We ran DFT (PBEsol) on Zr$_2$SnSiO$_8$ [#44] and found that its V/N is 11.3 A^3/atom.

We ran hybrid DFT (HSE06) on ordered TiIn$_{0.8}$Ga$_{0.2}$ [#123] (+3% uniaxial deformation along [110]) and found that its N(E) within ~0.2 eV of E$_F$ is 0.385 states/eV per atom.

We ran DFT (PBEsol) on Ta$_2$WAl [#123] (remark: without LO-TO splitting) and found that its highest-frequency Γ mode without LO–TO splitting is 306 cm⁻¹.

We ran DFT (PBEsol) on Fe$_2$Pt$_5$Ni$_2$Si [#123] (remark: doubtful) and found that its net magnetization is 0.17 μB per atom.

When germanium diselenide [#122] is calculated with evGW@r2SCAN, the calculated direct gap E$_g$,dir is 3.514 eV. In experiments on GeSe2 (P21/c), the band gap is 2.5 eV (crystalline).

When MgAl$_2$SnO$_6$ [#164] (at 1.5 GPa) is calculated with HSE06+D3, the calculated direct gap E$_g$,dir is 1.660 eV and the median optical excitation energy is 12.80 eV.

When Zr$_3$Co$_2$Ga$_3$ [#189] is calculated with PBEsol+DMFT, the maximum dynamically screened moment of a d shell in the paramagnetic state is 0.126 μB, the largest instantaneous d-shell magnetic moment is 1.429 μB and the ratio of the quasiparticle effective mass to the band mass is 1.149.

We ran DD-r2SCANH on CH$_7$Al$_3$O [#2] (same cell size and shape as CH$_7$Ga$_3$O) and found that its calculated direct gap E$_g$,dir is 4.176 eV.

When NaLaHf$_2$O$_6$ [#123] is calculated with SCAN (remark: doubtful), the orientationally averaged effective hole mass (harmonic average) is 1.608 m_e.

We ran PBEsol+DMFT on marcasite-type rhodium pernitride and found that its maximum dynamically screened moment of a d shell in the paramagnetic state is 0.118 μB, its largest instantaneous d-shell magnetic moment is 1.258 μB and its ratio of the quasiparticle effective mass to the band mass is 1.101.

We ran DFT (r2SCAN) on Zr8Ni [I4/mmm] and found that its mass per unit volume is 6.797 g/cm3, its mean nearest-neighbor separation is 2.942 Å, its length of lattice vector a is 10.90 Å, its cell length c is 3.243 Å and its ⟨d$_{NN}$⟩ (Zr site, 14-fold coordination) is 3.253 Å.

When PbMgZn$_2$Te$_4$ [#156] is calculated with DFT (LDA), the m$_e$* is 0.61 m_e.

We ran HSE12 on RbTlIn2Cl4 [P2/m] and found that its calculated bandgap energy is 2.93 eV.

We ran rMS-RPBEl on gamma′-TaCo$_3$ (+1.5% uniaxial deformation along [111]) and found that its calculated bandgap energy is 0.00 eV.

When Na$_2$SrSe$_2$ [#164] is calculated with DFT (r2SCAN), the bulk modulus B is 34 GPa.

We ran DFT (r2SCAN) on Ba2YAgO4 [P4/mmm] (at 10 GPa) and found that its V/N is 18.2 A^3/atom.

We ran HSE06+D3(BJ) on Hf$_4$ZrS$_9$Te [#156] (remark: doubtful: it includes the strain energy of another functional's geometry) and found that its ΔH$_f$ is -1.76 eV per atom.

When YInCO [#166] is calculated with DFT (r2SCAN), the m$_e$* is 0.26 m_e.

We ran hybrid DFT (HSE06) on ordered BaS$_{0.2}$Se$_{0.8}$ [#71] and found that its calculated direct gap E$_g$,dir is 2.957 eV.

We ran HSE06+D3(BJ) on C$_{30}$H$_{36}$Br$_2$N$_2$O$_4$ [#2] (at 1 GPa) (remark: doubtful) and found that its orientationally averaged effective hole mass (harmonic average) is 2.204 m_e.

We ran TASK on KLa2NbO6 [R3] (remark: doubtful) and found that its m$_e$* is 4.34 m_e.

We ran PET-MAD-S 1.6 (machine-learned potential) on In7P2AsSb4 [R3m] and found that its bulk modulus B is 49 GPa.

We ran DFT (PBEsol) on K$_2$Li$_2$CuPdS$_4$ [#8] and found that its ΔH$_f$ is -0.85 eV per atom.

We ran DFT (r2SCAN) on TiHg [#129] and found that its ΔH$_f$ is -0.03 eV per atom.